Crystal & Space group & System & Method & Remark & Theoretical minimum direct energy gap [eV] & experiment \\
\hline
LaZrBiO6 & P312 & - & DD-RSH-CAM & - & 4.720 & - \\
monteponite (CdO) & - & +1.2% (001) biaxial strain & HISS & doubtful & 3.298 & unstrained CdO (rock salt, Fm-3m): smallest direct gap = 2.3 eV \\